With hybrid DFT (HSE06), we obtain for the point defect Mo_Hf in monoclinic hafnium oxide (charge -3, spin 1/2, about C1 symmetry, nucleus: Mo with 5 O at 2.04 to 2.27 Å and 1 Hf at 2.74 Å, part of the defect and with the most spin) (remark: transition-metal guests' couplings missed their lab check; this charge is never the stable one; the orbital term is left out, and may be large) a principal value of A(⁹⁵Mo) smallest in magnitude of 70.6 MHz, an intermediate-magnitude principal value of the ⁹⁵Mo hyperfine tensor of 109 MHz, a ⁹⁵Mo principal hyperfine coupling constant of largest magnitude of 160 MHz and a core spin-polarisation contribution to A_iso(⁹⁵Mo) of 19.9 MHz.